Sb3GaN2As2 [Amm2]
functional: DFT (PBEsol)
frequency of the lowest Γ-point optical mode (negative values denote imaginary frequencies): -150.1 1/cm

Mg2Ti2Zr [I4/mmm]
functional: DFT (PBEsol)
frequency of the lowest Γ-point optical mode (negative values denote imaginary frequencies): 114.1 1/cm

TaZr₂ [P6/mmm]
functional: hybrid DFT (HSE06)
frequency of the lowest Γ-point optical mode (negative values denote imaginary frequencies): 89.84 1/cm

SnPb₃SSe₃ [R3m]
functional: PET-OMat-S (machine-learned potential)
frequency of the lowest Γ-point optical mode (negative values denote imaginary frequencies): 15.31 1/cm

TaAu₂ [I4/mmm]
functional: DFT (r2SCAN)
frequency of the lowest Γ-point optical mode (negative values denote imaginary frequencies): 113.8 1/cm

Sr₂ScO₃H [I4mm], on the lattice of Sr2AlO3H
functional: DFT (r2SCAN)
frequency of the lowest Γ-point optical mode (negative values denote imaginary frequencies): 128.4 1/cm
mean high-frequency relative permittivity: 3.918
n∞ (orientational average): 1.979
optical birefringence (extraordinary minus ordinary): -0.032

Mg4Cd2TeSe5 [P1], +2% uniaxial strain along [001], other dimensions held
functional: DFT (r2SCAN)
frequency of the lowest Γ-point optical mode (negative values denote imaginary frequencies): 44.32 1/cm

AlWCN [P3m1]
functional: DFT (PBEsol)
frequency of the lowest Γ-point optical mode (negative values denote imaginary frequencies): 141.4 1/cm

Si₃Ge₃N₈ [R-3m], on the lattice of Zr3Si3N8
functional: MACE-MPA-0 (machine-learned potential)
frequency of the lowest Γ-point optical mode (negative values denote imaginary frequencies): 153.7 1/cm

Zr₅Zn [P-62m], +2.25% shear strain between [1-100] and [11-20]
functional: MACE-MPA-0 (machine-learned potential)
frequency of the lowest Γ-point optical mode (negative values denote imaginary frequencies): 68.06 1/cm

Pb₂Zn₂STe₂Se [Pm]
functional: DFT (r2SCAN)
frequency of the lowest Γ-point optical mode (negative values denote imaginary frequencies): 28.71 1/cm

HfNiP [P-6m2], +2.4% biaxial strain in the (0001) plane, other dimensions held
functional: DFT (r2SCAN)
frequency of the lowest Γ-point optical mode (negative values denote imaginary frequencies): 119.2 1/cm